Simulation summary

Task: estimate the r2SCAN result for Zr2PtNiSi4 (Pm) ((100) in-plane biaxial strain of +3%).
Answer: longest distance from Ni to its first shell of neighbours 2.524 Å and strain normal to the (100) plane -2.597 %

Task: estimate the PBEsol result for RhCo3Ni2 (Amm2) ((001) in-plane biaxial strain of -2.4%).
Answer: longest distance from Ni to its first shell of neighbours 2.644 Å and strain normal to the (001) plane 2.176 %

Q: What does PBEsol give for NiAu2 (C2/m) (pressurized to 16 GPa)?
A: The longest distance from Ni to its first shell of neighbours is 2.771 Å and the change in volume is -6.882 %.

Task: estimate the r2SCAN result for Ni5Sn (Cmmm).
Answer: longest distance from Ni to its first shell of neighbours 2.610 Å

Q: What does r2SCAN give for Ni5Ag3 (Fmmm) (uniaxial [100] strain of -2.4%)?
A: The longest distance from Ni to its first shell of neighbours is 2.879 Å and the mean transverse strain is 0.874 %.

Q: What does PBEsol give for Fe2CoNiGe8 (Immm) (-1.6% biaxial strain in the (010) plane)?
A: The longest distance from Ni to its first shell of neighbours is 2.296 Å and the strain normal to the (010) plane is 0.401 %.

Task: estimate the HSE06 result for wolframite-type nickel molybdate (P2/c) (uniaxial [010] strain of +1.6%).
Answer: longest distance from Ni to its first shell of neighbours 2.131 Å and mean transverse strain -0.477 %

Q: What does r2SCAN give for Sc7Ni2Te2 (Imm2)?
A: The longest distance from Ni to its first shell of neighbours is 3.024 Å.

Q: What does r2SCAN give for orthorhombic NiGe (Pnma)?
A: The longest distance from Ni to its first shell of neighbours is 2.815 Å.

Q: What does r2SCAN give for Co5Ni3 (Cmmm) (uniaxial [100] strain of +1.5%)?
A: The longest distance from Ni to its first shell of neighbours is 2.504 Å and the mean transverse strain is -0.640 %.

Q: What does r2SCAN give for Ni3Sb2 (Ibam)?
A: The longest distance from Ni to its first shell of neighbours is 3.191 Å.

Q: What does r2SCAN give for Nb8Mo6FeNi (Fmmm)?
A: The longest distance from Ni to its first shell of neighbours is 3.209 Å.

Task: estimate the PBEsol result for Co7Ni5 (Pmm2) (uniaxial [001] strain of +2%).
Answer: longest distance from Ni to its first shell of neighbours 2.488 Å and mean transverse strain -0.728 %

Task: estimate the r2SCAN result for Zr3NiGe2Si2 (Pmm2) (pressurized to 5 GPa).
Answer: longest distance from Ni to its first shell of neighbours 2.498 Å and change in volume -3.711 %

Task: estimate the r2SCAN result for CoPtNiSi3 (Pmm2) ((100) in-plane biaxial strain of -0.5%).
Answer: longest distance from Ni to its first shell of neighbours 2.494 Å and strain normal to the (100) plane 0.836 %

Task: estimate the r2SCAN result for NbWRuNi5 (Pmm2) ((001) in-plane biaxial strain of -1%).
Answer: longest distance from Ni to its first shell of neighbours 2.661 Å and strain normal to the (001) plane 1.235 %

Q: What does r2SCAN give for MgHf4TiNi6 (Imm2) (+1% biaxial strain in the (001) plane)?
A: The longest distance from Ni to its first shell of neighbours is 3.280 Å and the strain normal to the (001) plane is -1.129 %.

Q: What does PBEsol give for Mn4FeNi3 (Pmmm) (uniaxial [010] strain of -1%)?
A: The longest distance from Ni to its first shell of neighbours is 2.937 Å and the mean transverse strain is 0.326 %.

Q: What does r2SCAN give for Mo5Ru3Ni2 (Cm) (pressurized to 10 GPa)?
A: The longest distance from Ni to its first shell of neighbours is 2.912 Å and the change in volume is -3.358 %.

Q: What does PBEsol give for Co2Pt2Ni (Imm2) (-2.25% biaxial strain in the (001) plane)?
A: The longest distance from Ni to its first shell of neighbours is 3.069 Å and the strain normal to the (001) plane is 2.665 %.

Task: estimate the r2SCAN result for Y2Ni8SiGe (Immm) ((001) in-plane biaxial strain of -1%).
Answer: longest distance from Ni to its first shell of neighbours 2.884 Å and strain normal to the (001) plane 0.797 %